formula; system; method; remark; trap energy E_T − E_V for the +1/0 transition, with respect to the In0.5Ga0.5As valence band [eV]; depth of the (+1/0) level below the In0.5Ga0.5As conduction band minimum [eV]; defect level (+1/0) above E_V of a-Al2O3 [eV]; conduction band minimum of amorphous Al2O3 minus the (+1/0) charge transition level [eV]
Ga vacancy near the interface of Al2O3 on In0.5Ga0.5As(001) with As surface termination; interface 2 (lower, As-terminated In0.5Ga0.5As (001) vs Al2O3), 2.4 Å into In0.5Ga0.5As, site with 4 As bonds; HSE06; "one site in one model; one charge is only metastable; the defect moves or rebonds away from this site; this method missed its lab check"; 1.12; -0.60; 4.70; 0.74